monoclinic yttrium oxyhydroxide by DFT (r2SCAN) => rms displacement u_rms of H along [100] at T = 298 K 0.107 angstrom, √⟨u_b²⟩ of H at 298 K 0.311 angstrom, rms displacement of H along c at 298 K 0.208 angstrom
orthorhombic AlAg2F5 (space group Immm, orthorhombic) by DFT (r2SCAN) => rms atomic displacement of silver per Cartesian direction at 0 K 0.046 angstrom, rms atomic displacement of aluminum per Cartesian direction at 0 K 0.046 angstrom, rms atomic displacement of fluorine per Cartesian direction at 0 K 0.066 angstrom
monoclinic MnCuBi2O6 (space group C2, monoclinic) by r2SCAN+U and HSE06 (remark: signs depend on the cell's orientation) => d14 coefficient 19.4 pC/N, d16 coefficient 18.1 pC/N, d21 coefficient 5.4 pC/N, d22 coefficient -28.6 pC/N, d23 coefficient 11.7 pC/N, d25 coefficient 74.4 pC/N
monoclinic IrScSr2O6 (space group C2/m, monoclinic) by DFT (r2SCAN) => total DOS at the Fermi energy calculated with SOC 0.29 per eV per atom